Calculated properties

When the gas-phase reaction Ga(C5Me5) → Ga + C5Me5 is calculated with r2SCAN-D4//PBE0-D3(BJ) (remark: not checked against measurements), the bond dissociation enthalpy at 298 K is 314.8 kJ/mol.
When the gas-phase reaction FeCpH(CO)2 → FeCpH(CO) + CO is calculated with ωB97M(2)//PBE0-D3(BJ) (remark: this method missed its lab check; far from the other functionals), the bond dissociation enthalpy at 298 K is 322.2 kJ/mol.
We ran PBE0-D3(BJ) on the gas-phase reaction RhCp(CO)2 → Rh(CO)2 + Cp (remark: not checked against measurements) and found that its bond dissociation enthalpy at 298 K is 363.7 kJ/mol and its reaction entropy at 298 K and 1 bar is 205 J/(mol K).
When the gas-phase reaction Cu(EtCp)2 → Cu(EtCp) + EtCp is calculated with ωB97M-V//PBE0-D3(BJ) (remark: not checked against measurements; the functionals disagree widely), the bond dissociation enthalpy at 298 K is 191.3 kJ/mol, the Gibbs energy of reaction at 298 K and 1 bar is 133 kJ/mol, the Gibbs energy of reaction at 500 K and 1 bar is 91 kJ/mol and the Gibbs energy of reaction at 700 K and 1 bar is 49 kJ/mol.